{"formula": "gray selenium (Se)", "case": "+0.8% biaxial strain in the (10-10) plane", "xc": "PBEsol+D3(BJ)", "energy relative to the unstrained cell [meV/atom]": 0.851, "mean in-plane stress, positive in tension [GPa]": 0.785}
{"formula": "NbZrO4", "sg": "P-4m2", "xc": "PBEsol", "remark": "doubtful: it includes the strain energy of another functional's geometry", "formation energy [eV/atom]": -2.94}
{"formula": "GaCu2Ag3Ni2", "sg": "Pmmm", "case": "at 12 GPa", "xc": "LDA", "density of states at the Fermi level [states/eV per atom]": 0.277}
{"formula": "Na4FeF7", "sg": "F-43m", "xc": "PBE+U", "magnetic moment [μB/atom]": 0.42}